Simulation summary

## tetragonal Cu2AlBSe4 (I-4, #82), copper monovacancy (V_Cu), 2c position, (x, y, z) = (0, 0.5, 0.25)
r2SCAN with HSE06 band edges results
acceptor ionization energy (-/0): 0.10 eV
E_CBM - E(-/0): 2.54 eV

## orthorhombic V6ZnAl5 (Immm, #71), (123) facet, terminated by V6ZnAl5 over V6ZnAl5
DFT (r2SCAN) results
on-site magnetic moment μ of the outermost V atoms: 2.01 μB

## α-quartz SiO2 (P3221), C on Si's site next to interstitial F
DFT (r2SCAN) results
remark: some electrons of C_Si–F_i(-3) may be the host's own; C_Si–F_i(-3) may not be converged; C_Si–F_i can rearrange into a lower defect
E(3-/2-) - E_VBM: 6.59 eV

## monoclinic HZO (HfZrO4) (Pc, #7), tungsten incorporated on the hafnium sublattice complexed with yttrium incorporated on the hafnium sublattice (W_Hf–Y_Hf), ordered mixed crystal
PBE0 results
remark: some electrons of W_Hf–Y_Hf(-4) may be the host's own; some electrons of W_Hf(-3) may be the host's own
complex binding energy for W_Hf′′′ + Y_Hf′ ⇌ (W_Hf-Y_Hf)′′′′ (energy cost of separating the pair): -0.22 eV

## LiTbSe2 (R-3m), interstitial Li
DD-RSH-CAM results
remark: 4f levels left out
E(0/+) - E_VBM: 2.64 eV
donor ionization energy (0/+): 0.02 eV

## MnIr0.75Al0.25 (P4/mmm, #123), random alloy
DFT (r2SCAN) results
mixing enthalpy ΔH_mix: -70.0 meV atom⁻¹
regular solution parameter Ω: -0.747 eV per shared site
total spin moment per atom: 0.00 μB per atom
density ρ: 12.39 g cm⁻³
relative volume deviation from Vegard's law: 1.1 %

## monoclinic Bi6ZnO7(PO4)2 (C2, #5), iron incorporated on the zinc sublattice (Fe_Zn), growth conditions giving the lowest defect formation energy
r2SCAN with HSE06 band edges results
formation energy (charge +2, Fermi level at VBM): -3.28 eV
formation energy (charge +1, Fermi level at VBM): -2.51 eV
formation energy (charge 0, Fermi level at VBM): 0.28 eV
formation energy (charge -1, Fermi level at VBM): 3.83 eV
formation energy (charge -2, Fermi level at VBM): 7.54 eV

## delafossite CuGaO2 (R-3m), Cu on Ga's site
r2SCAN with HSE06 band edges results
remark: further charges may be stable
PL FWHM (300 K, electron capture, initial charge 0): 0.41 eV

## tetragonal Y2NiPt3Ge4 (P-4m2, #115), (100) facet, terminated by YPt2Ge2 over YNiPtGe2
DFT (r2SCAN) results
vacuum work function: 4.3 eV

## monoclinic ZrNb5C5 (C2/m, #12), (010) facet, terminated by ZrNb5C5 over ZrNb5C5
DFT (r2SCAN) results
surface energy γ: 1.8 J/m2

## cubic Cd3ZnS4 (P-43m, #215), sulfur monovacancy (V_S)
DD-RSH-CAM results
E(0/2+) - E_VBM: 1.68 eV
E_CBM - E(0/2+): 1.25 eV

## monoclinic Mn2TeSe3 (Pm, #6)
r2SCAN+rVV10 results
atomic volume: 22 Å³ per atom

## tetragonal AlTiN2 (P4/mmm, #123), dilute oxygen incorporated on the nitrogen sublattice (O_N)
DFT (r2SCAN) results
solution enthalpy at the solid solubility limit: 1.02 eV
change in volume on solute incorporation: 0.8 Å³ per solute atom

## orthorhombic MgCdTe2 (Pmn21, #31), (110) facet, terminated by MgCdTe2 over MgCdTe2, from the bulk band edges
r2SCAN+rVV10 results
electron affinity: 3.8 eV

## wurtzite gallium nitride (P63mc, #186), zinc incorporated on the gallium sublattice complexed with the lithium interstitial (Zn_Ga–Li_i)
hybrid DFT (HSE06) results
complex binding energy for Zn_Ga′ + Li_i• ⇌ (Zn_Ga-Li_i)× (energy cost of separating the pair): 0.74 eV

## orthorhombic GeNF (Cmc21, #36), (010) facet, terminated by F over Ge, from the bulk band edges
hybrid DFT (HSE06) results
electron affinity: 5.3 eV